crystal & space group & method & remark & result & experiment \\
\hline
tetragonal PrPd2Si2 & I4/mmm & r2SCAN & 4f moments left out & magnetic moment per atom 0.00 Bohr magnetons per atom & - \\
film of Pt on In$_2$AsP(110) & - & r2SCAN & - & energy per unit interface area -0.839 J m-2 & - \\
I4/mmm Ba$_2$ZnN$_2$(110) covered by Pbam Ca$_2$SnO$_4$(010) & - & r²SCAN+rVV10 & - & work of interfacial separation 1.59 J m-2; shortest nearest-neighbour distance across the interface 2.21 angstrom; interfacial dipole 2.26 eV & - \\
Ca$_3$WO$_6$ & P2$_1$/c, #14 & r2SCAN & - & E$_{form}$ -3.06 eV/atom & formation enthalpy -2933 kJ/mol (298 K) \\
I4/mmm TiAl$_3$(101) deposited on C2/c YNbO$_4$(010) & - & r²SCAN+rVV10 with HSE06 band edges & this method failed a lab check: a barrier's change between two metals on one substrate & n-type barrier height 1.04 eV; p-type barrier height 4.14 eV & - \\
P$\bar{4}$m2 InGaP$_2$(001) [zincblende (100)]/P2$_1$/c La$_2$Si$_2$O$_7$(001) stack, fit 2 & - & r²SCAN+rVV10 with HSE06 band edges & - & valence band offset of InGaP$_2$ with respect to La$_2$Si$_2$O$_7$ 3.36 eV; conduction band offset of InGaP$_2$ with respect to La$_2$Si$_2$O$_7$ -1.81 eV & - \\
R$\bar{3}$c MgCO$_3$(10$\bar{1}$4) covered by I4/mmm NbGa$_3$(101) & - & r²SCAN+rVV10 & - & shortest nearest-neighbour distance across the interface 2.15 angstrom; interfacial dipole 0.390 eV & - \\
Im$\bar{3}$m Na(100) deposited on I4/mmm Ba$_2$ZrO$_4$(001) & - & r²SCAN+rVV10 with HSE06 band edges & this method failed a lab check: a barrier's change between two metals on one substrate & n-type barrier height 0.847 eV; p-type barrier height 3.76 eV & - \\